1. GaEt3 adsorbed on bare Si(100), with buckled dimers (p(2×2)), coverage 0.85 per nm², intact: r²SCAN+rVV10 (remark: at best metastable, as a reacted form is lower in r2SCAN+rVV10) shortest Ga(adsorbate)-Si(surface) bond length 2.51 Å, largest Δd(Ga-C) on adsorption 0.066 Å, largest Δd(C-H) on adsorption 0.041 Å, largest-magnitude change in C-C bond length on adsorption (signed) -0.018 Å